formula, space group, system, functional, result
CoNa5O2S, #123, "(100) facet, Na2S termination above Na3CoO2 and, on the other side, Na3CoO2 termination above Na2S", r²SCAN, mean surface energy 0.41 J/m²; filled surface states above valence top 0.18 eV; empty surface states below conduction bottom 0.18 eV; mean tensile surface stress averaged over directions 0.3 N/m
AuAl, P21/m, "(001) surface, ending in half a plane of Al over Au and, on the other side, ending in half a plane of Al over Al and Au", r²SCAN, mean surface energy 1.22 J/m²; mean tensile surface stress averaged over directions 1.0 N/m
SnCu4Sc, #216, "(110) facet, 2 Cu termination above ScCu2Sn and, on the other side, ScCu2Sn termination above 2 Cu", r²SCAN, mean surface energy 1.21 J/m²; mean tensile surface stress averaged over directions 1.9 N/m
EuAuIn4, Cmcm, "(010) surface, ending in half a plane of In over In", r²SCAN, mean surface energy 0.71 J/m²; mean tensile surface stress averaged over directions 0.9 N/m